{"formula": "O-site Cl in amorphous In-Zn mixed oxide ([In]:[Zn] = 2:1)", "xc": "HSE06", "remark": "a learned potential made the glass; not checked against measurements; some sites trap no further electrons; some of its traps are shallow in r2SCAN, and may ionise in a larger cell", "standard deviation over sites of the transition level (+1/-1) [eV]": 0.43}
{"formula": "O vacancy decorated with two H atoms in amorphous InGaZnO4 quenched at 3 K/ps", "xc": "r2SCAN", "remark": "a learned potential made the glass; not checked against measurements; the RPA puts such levels lower in energy", "standard deviation over sites of the transition level (+2/0) [eV]": 0.17, "standard deviation over sites of the transition level (+2/0, after any downhill hop at each charge) [eV]": 0.20}
{"formula": "two H trapped at one O vacancy in amorphous In–Ga–Zn–O with an In:Ga:Zn cation ratio of 5:1:6", "xc": "HSE06 (relaxed in HSE06)", "remark": "a learned potential made the glass; not checked against measurements; the RPA puts such levels lower in energy; some of its traps are shallow in r2SCAN, and may ionise in a larger cell", "standard deviation over sites of the transition level (+2/0) [eV]": 0.23, "standard deviation over sites of the transition level (+2/0, after any downhill hop at each charge) [eV]": 0.29}